- CdAl4P4Se in R3m, neutral point defect V_P (site 2 of 4), relative to the pure elements, supercell of 40 atoms: HSE defect formation energy 4.49 eV
- Mg3Si2 in P4/mbm, neutral Mg vacancy (4-fold site), 40-atom cell, Si-rich: HSE (remark: doubtful: it includes the strain energy of another functional's geometry) defect formation energy 1.19 eV
- Ca2Cu4Si3P in P4mm, neutral Cu-on-Si antisite (site 3 of 3), 40-atom cell, from the pure elements: GGA-PBEsol defect formation energy 1.05 eV
- TiNbW4N6 in Pmm2, neutral point defect V_W (site 1 of 2), relative to the pure elements, supercell of 48 atoms: GGA-PBEsol defect formation energy -1.32 eV
- Li2MnF5 in C2/c, neutral point defect V_Mn, relative to the pure elements, supercell of 32 atoms: HSE (remark: doubtful: it includes the strain energy of another functional's geometry) defect formation energy 9.62 eV
- MgZr3N in Pm-3m, neutral point defect Mg_Zr, relative to the pure elements, supercell of 35 atoms: GGA-PBEsol defect formation energy 1.09 eV
- CaMoSiO5 in C2/c, neutral point defect V_O (site 3 of 3), relative to the pure elements, supercell of 32 atoms: GGA-PBEsol defect formation energy 5.21 eV
- HfNb2TiO8 in C2, neutral O vacancy (next to 1 Hf and 2 Nb), 36-atom cell, from the pure elements: GGA-PBEsol (remark: doubtful) defect formation energy 5.71 eV
- Cs2U2O7 in C2/m, neutral point defect V_O (4-fold site), relative to the pure elements, supercell of 33 atoms: r²SCAN (remark: doubtful: it includes the strain energy of another functional's geometry) defect formation energy 3.90 eV
- CaAl2Se4 in Cccm, neutral point defect Al_i, relative to the pure elements, supercell of 28 atoms: HSE (remark: doubtful: it includes the strain energy of another functional's geometry) defect formation energy 2.76 eV
- La8SiBi5 in I-4, neutral point defect Si_i, relative to the pure elements, supercell of 28 atoms: MACE-MPA-0 (machine-learned potential) defect formation energy -0.13 eV
- CdZn7SeTe7 in Pm, neutral point defect V_Te (site 3 of 7), relative to the pure elements, supercell of 32 atoms: PET-OMAD-S (machine-learned potential) defect formation energy 3.06 eV
- MgZn6Se5Te2 in R3m, neutral point defect V_Zn (site 2 of 6), relative to the pure elements, supercell of 42 atoms: GGA-PBEsol defect formation energy 1.58 eV
- CrHfCN in Cm, neutral N vacancy, 32-atom cell, from the pure elements: mBEEF (remark: doubtful: it includes the strain energy of another functional's geometry) defect formation energy 2.74 eV
- SrPdZnGe2 in I-4m2, neutral point defect Sr_i, relative to the pure elements, supercell of 25 atoms: GGA-PBEsol defect formation energy 3.51 eV
- ZrPd14Sn in P4/mmm, neutral point defect O_i, relative to the pure elements, supercell of 32 atoms: MS-PBEl (remark: doubtful: it includes the strain energy of another functional's geometry) defect formation energy 0.45 eV